DFT results

[DFT-r2SCAN] N6NbSc2Zr3 (C2/m): electrons per atom (filled shells, N 2p) = 4.2, band centre from the Fermi level (filled shells, N 2p) = -5.02 eV
[r2SCAN+rVV10] Sr2PmPaS6 (P21/c): hole mass (at 5° from the normal to the ab plane) = 0.77 m_e, hole mass (at 5° from a) = 5.0 m_e, hole mass (along b) = 5.2 m_e
[r2SCAN+rVV10] BiNaPbS3 (P21/m): energy of formation = -0.81 eV per atom
[DFT-r2SCAN] NbPdTaTi (F-43m): energy of formation = -0.18 eV per atom
[r2SCAN with spin–orbit coupling] CsGaO4Ti (Cm): valence spin splitting = 3 meV, conduction spin splitting = 2 meV
[r2SCAN+rVV10] C8H10N6O2 (P21/c): nearest neighbours (C–H) = 1.08 Å, nearest neighbours (N–N) = 1.13 Å, nearest neighbours (C–O) = 1.24 Å, nearest neighbours (C–N) = 1.30 Å
[r2SCAN+rVV10] Rb3SeTe3V (R3m): electron mass (in the ab plane) = 1.2 m_e, electron mass (along c) = 2.1 m_e
[DFT-r2SCAN] HfSc2Zn6 (P6/mmm): electrons per atom (filled shells, Sc 3d) = 2.2, band centre from the Fermi level (filled shells, Sc 3d) = -1.67 eV, electrons per atom (filled shells, Hf 5d) = 3.7, band centre from the Fermi level (filled shells, Hf 5d) = -1.98 eV, electrons per atom (filled shells, Zn 3d) = 9.9, band centre from the Fermi level (filled shells, Zn 3d) = -7.34 eV
[DFT-r2SCAN] Br6InLi2Y (R3): r2SCAN gap without the coupling = 3.39 eV
[DFT-r2SCAN] Ga4Ni3Rh (R3): electrons per atom (filled shells, Ga 4p) = 2.3, band centre from the Fermi level (filled shells, Ga 4p) = -4.16 eV
[r2SCAN+rVV10 shifted to the HSE06 gap] KHC4O4F2 (Pbcm): refractive index at long wavelengths = 1.64, electronic permittivity = 2.70, refractive index at 589 nm = 1.68, birefringence at long wavelengths = 0.374, birefringence at 589 nm = 0.429, Abbe number = 26
[DFT-r2SCAN] AsC2GeTi4 (P-6m2): shear modulus = 114 GPa, Young's modulus = 280 GPa, Poisson ratio = 0.23, density = 5.66 g/cm³, hydrostatic bulk modulus = 171 GPa, universal anisotropy index = 0.12
[r2SCAN+rVV10] C10H6F2N4 (P-1): electron mass (at 9° from [11−1]) = 2.7 m_e, electron mass (at 27° from a) = 16 m_e, electron mass (at 16° from [1−10]) = 22 m_e
[r2SCAN+rVV10 shifted to the HSE06 gap] HgO (P3221): refractive index at 589 nm (across c) = 2.43, refractive index at 589 nm (along c) = 2.58 [experiment: HgO (phase not stated): refractive index = 2.37 (at 589 nm, lower of two listed values)]
[DFT-r2SCAN] FeLaPdSb2 (P21/m), 121Sb Mössbauer spectrum: mean isomer shift against InSb = 1.19 mm/s
[DFT-r2SCAN] HfMgO6Tl2 (R3): electron mass (in the ab plane) = 0.31 m_e, electron mass (along c) = 0.37 m_e